Crystal & Space group & System & lab value & Theory & Remark & Calculated E_gap [eV] \\
\hline
TaAl & P4/mmm, tetragonal & +1% uniaxial strain along [001] & unstrained TaAl (phase not stated): band gap 0 eV (metallic, no gap) & rSCAN & - & 0.00 \\
CrMnPSb & P3m1 & on the lattice of CrMnPAs & - & PBEsol & - & 0.00 \\
NaLiH2 & P4/mmm, tetragonal & -2% biaxial strain in the (001) plane & - & HSEsol & - & 4.46 \\
In3N2P & Cm & - & - & MS2 & - & 0.00 \\
GaAlSb2 & Cm, monoclinic & +1% biaxial strain in the (001) plane & - & r²SCAN+rVV10 & - & 0.00 \\
ZrCu & Pm-3m & - & - & PBE & - & 0.00 \\
PtS & P42/mmc & -2% biaxial strain in the (001) plane & unstrained PtS (P42/mmc): optical gap 0.8 eV (298 K) & GFN1-xTB (tight binding) & doubtful: it relaxed to a cell whose proportions differ from the given one's by over 8% & 0.00 \\
rock-salt NaCl & Fm-3m & - & band gap 8.5 eV (rock-salt, approximate) & GW (G0W0 from PBE) & - & 8.07 \\
Zn2GeSiN4 & Pc, monoclinic & - & - & r²SCAN & - & 3.20 \\
SnAsGe2 & Pmm2, orthorhombic & at 4 GPa & - & LDA & - & 0.00 \\
cesium telluride (Cs2Te) & P63/mmc, hexagonal & - & Cs2Te (Pnma): band gap 3.3 eV & PBEsol+D3(BJ) & - & 1.92 \\
BiScAl2O6 & I-42m, tetragonal & at 2 GPa & - & PBE & - & 2.43 \\
GaB4N5 & R3m, rhombohedral & -1% biaxial strain in the (10-10) plane & - & PBEsol & - & 2.06 \\
LiCO2 & P21/c, monoclinic & - & - & rev-vdW-DF2 & - & 3.36 \\
tantala (Ta2O5) & Pmmn, orthorhombic & - & Ta2O5 (phase not stated): band gap 4.0 eV (n-type) & PBE0@PBE & - & 4.67 \\
ScGaN2 & R-3m, rhombohedral & -0.5% biaxial strain in the (10-10) plane & - & GW (G0W0 from PBE) & - & 2.59 \\
SiC3 & P-4m2, tetragonal & +4.5% biaxial strain in the (001) plane & - & GW (G0W0 from PBE) & - & 2.51 \\
Ga2AlP3 & P3m1, trigonal & - & - & HSE06@PBE & - & 2.23 \\
Al2SeS & - & sheet, +1% biaxial strain in its plane & - & PBEsol & - & 1.95 \\
Ag2PbSnTe4 & I-4, tetragonal & +1.6% biaxial strain in the (001) plane & - & r²SCAN & - & 0.15 \\
SnSiC2 & P-3m1, trigonal & - & - & HSE06@PBE & - & 1.41 \\
Mg2HgO3 & P-3m1, trigonal & - & - & HSE06@PBE & - & 2.04 \\
Ti2N2ClBr & Pmm2, orthorhombic & +0.75% biaxial strain in the (001) plane & - & MS2 & - & 0.93 \\
NiTeSe & P3m1, trigonal & -1% uniaxial strain along [0001] & - & r²SCAN & - & 0.00 \\
LiNbO3-type lithium tantalate & - & - & band gap 4.7 eV & HSE06@PBE & - & 5.59 \\
CdHgZn2S4 & P3m1, trigonal & -3% biaxial strain in the (0001) plane & - & GW (G0W0 from PBE) & - & 1.12 \\
CaH2GeO4 & I-42d, tetragonal & at 6 GPa & - & HSE06@PBE & - & 6.45 \\
SnMgTiTe4 & R3m, rhombohedral & - & - & rVV10 & - & 0.00 \\
boron arsenide (BAs) & P63/mmc, hexagonal & +3% biaxial strain in the (0001) plane, other dimensions held & unstrained BAs (cubic, F-43m): band gap 1.81 eV & rev-vdW-DF2 & - & 0.00 \\
InAl2P3 & Pmm2, orthorhombic & -3.6% biaxial strain in the (010) plane, other dimensions held & - & PBE & - & 1.20 \\
BiSb3SeTe5 & Cm, monoclinic & -1.2% biaxial strain in the (100) plane & - & HSE06@PBE & doubtful: the gap is so narrow that the bands may be crossed or inverted & 0.10 \\
SnSi5C6 & P3m1, trigonal & - & - & HSE06@PBE & - & 1.59 \\